the aluminum molybdenum oxide Al2MoO6 (space group P4_2/mnm, tetragonal) was studied in HSE12s, where its theoretical bandgap energy equals 2.49 eV.
Within HSE12s, the In_Au defect in calcium palladium gold silicide Ca2Pd3AuSi4 (space group P-4m2, tetragonal) (1 of 4 replaced) is found to have an electronic DOS in a window of about ±0.4 eV centered on the Fermi energy of 0.353 states/eV per atom.
Within HSE06 hybrid DFT, the V_N× defect (site 3 of 3) in magnesium manganese gallium nitride Mg2MnGaN4 (space group Pmn2_1, orthorhombic) (periodic cell with 32 atoms) is found to have a theoretical largest gap near EF of 1.212 eV, a theoretical E_LUMO − E_HOMO of 1.212 eV, a cell spin magnetic moment of 9 μ_B and a maximum local spin moment of 2.527 μ_B.
Zr7SnNb2C4N6 (space group P1, triclinic) (near pair) was studied in HSE06 hybrid DFT (remark: doubtful: it includes the strain energy of another functional's geometry), where its pairwise interaction energy ΔE_int (positive = repulsive) equals -0.133 eV.
Within r2SCAN meta-GGA, intermetallic Nb10Mo (space group C2/m, monoclinic) is found to have a lattice parameter a of 13.47 Å, a b of 4.643 Å and a cell length c of 7.195 Å.
Within HSE06 hybrid DFT, the v_V× defect in vanadium zinc nitride V2ZnN (space group P6_3/mmc, hexagonal) (periodic cell with 32 atoms) is found to have an electronic DOS in a window of about ±0.4 eV centered on the Fermi energy of 0.439 states/eV per atom.
A (101) film of intermetallic Rh5Zn (slab thickness ca. 10 Å, Miller indices {331} referred to the underlying cubic lattice) was studied in DFT-LDA, where its electronic DOS in a window of about ±0.2 eV centered on the Fermi energy equals 1.365 states/eV per atom.
The As_Ga defect in spinel zinc gallate (space group Fd-3m, cubic) (1 of 8 replaced) was studied in DD-r²SCANH, where its theoretical largest gap near EF equals 3.183 eV and its theoretical E_LUMO − E_HOMO equals 3.183 eV.
Within HSE06 hybrid DFT, the (0001) surface of InSnI3 (space group R-3) (7.8 Å film) is found to have a theoretical minimum direct energy gap of 2.638 eV.
Within OFR2, β-cobalt aluminide is found to have an electronic DOS in a window of about ±0.4 eV centered on the Fermi energy of 0.487 states/eV per atom.
Within r2SCAN meta-GGA, the (11-20) face of AcScTeO6 (space group P312, trigonal) (film 5.4 angstroms in thickness) is found to have an electron affinity χ of 4.01 eV.
The V_Au× defect (10-fold site) in intermetallic CaPd4Au8 (space group C2/m, monoclinic) (periodic cell with 26 atoms) was studied in HSE06 hybrid DFT, where its electronic DOS in a window of about ±0.4 eV centered on the Fermi energy equals 0.241 states/eV per atom.
BaAlGaO4 (space group P63) was studied in WC, where its me* equals 0.40 mₑ.
Within DFT (PBEsol), the Ni_Co defect in cobalt platinum fluoride CoPtF6 (space group R-3, rhombohedral) (1 of 4 replaced) is found to have a cell spin magnetic moment of 11 μ_B and a maximum local spin moment of 2.588 μ_B.
The (100) surface of LaIr2SnSb (space group P4/nmm) (6.6 Å film) was studied in HSE06 hybrid DFT, where its electronic DOS in a window of about ±0.2 eV centered on the Fermi energy equals 0.575 states/eV per atom.
Within HSE06 hybrid DFT, a sheet of SnHgSe2 (space group R3m) (2 layers) (remark: doubtful) is found to have an electron affinity χ of 4.16 eV.
A neutral Au interstitial in Au2InAl3 (space group P-4m2) (24-atom cell) was studied in DFT (PBEsol), where its electronic DOS in a window of about ±0.4 eV centered on the Fermi energy equals 0.258 states/eV per atom.
Within HSE06 hybrid DFT, GaAlNAs (space group Pmn2_1, orthorhombic) is found to have an electronic DOS in a window of about ±0.2 eV centered on the Fermi energy of 0.053 states/eV per atom.
Cd substituting for In in Hf3InN2 (space group P63/mmc) (1 in 6) was studied in v2-sregTM, where its electronic DOS in a window of about ±0.4 eV centered on the Fermi energy equals 0.460 states/eV per atom.
The (100) surface of Ag2H2F5 (space group Immm) (5.3 Å film) was studied in r2SCAN meta-GGA, where its surface energy σ equals 0.40 J m-2.
N substituting for O in a sheet of SnO (12.5% N) was studied in r2SCAN meta-GGA, where its thickness excluding van der Waals radii equals 2.437 Å, its average of the 4 shortest interatomic distances from the doping site equals 2.196 Å and its change in the in-plane area per atom equals 1.441 %.
Within r2SCAN meta-GGA, the (001) face of yttrium gold germanide Y3Au2Ge4 (space group C2/m, monoclinic) (film 16.0 angstroms in thickness) is found to have an electronic DOS in a window of about ±0.2 eV centered on the Fermi energy of 0.350 states/eV per atom.
The Pt_W defect in hexagonal tungsten disilicide (space group P6_222, hexagonal) (1 of 9 replaced) was studied in HSE06 hybrid DFT, where its theoretical largest gap near EF equals 0.204 eV and its theoretical E_LUMO − E_HOMO equals 0.204 eV. Experimentally, WSi2 (hexagonal, P6222) has a band gap of 0.4 eV (film, thermal gap from intrinsic region above 800 K, metastable phase, sheet resistivity vs temperature).
Within TASK, the (101) face of tristrontium aluminate (space group I4/mmm, tetragonal) (film 11.0 angstroms in thickness) is found to have a VBM depth below vacuum of 4.22 eV.
Within r²SCAN+SOC, the V_Mg× defect in barium magnesium phosphide BaMg2P2 (space group I4/mmm, tetragonal) (45-atom cell, chemical potentials of the pure elements) is found to have a formation energy E_f of 3.43 eV.
Within HSE06 hybrid DFT, the (11-20) face of magnesium yttrium cobalt oxide MgY2CoO6 (space group R-3, rhombohedral) (film 8.1 angstroms in thickness) is found to have a magnetization M of 0.23 Bohr magnetons per atom.
intermetallic Ca2MgAg4Al3 (space group P-4m2, tetragonal) was studied in HSE06 hybrid DFT, where its heat of formation equals -0.21 eV/atom.
The (001) face of intermetallic MoPd12 (space group Im-3, cubic) (film 3.7 angstroms in thickness) was studied in r²SCAN+SOC, where its work function equals 4.68 eV.
Within DFT-LDA, a vanadium-on-tungsten substitution in ordered W0.5Mo0.5SeTe (space group P-3m1, trigonal) (1 of 6 replaced) (remark: doubtful) is found to have a cell spin magnetic moment of 0.015 μ_B and a maximum local spin moment of 0.008 μ_B.
Within r²SCAN+D3(BJ)+SOC, Sc2BiSe (space group C2/m) is found to have an atomic volume of 23.0 Å3/atom.
Within BLYP, the Ba_Sr defect in strontium lanthanum palladium arsenide SrLaPd2As2 (space group P-3m1, trigonal) (1 of 4 replaced) is found to have an electronic DOS in a window of about ±0.4 eV centered on the Fermi energy of 0.347 states/eV per atom.
Within DFT (PBEsol), the magnesium ruthenium oxide MgRuO4 (space group I4_1/a, tetragonal) (remark: doubtful) is found to have a heat of formation of -1.38 eV/atom.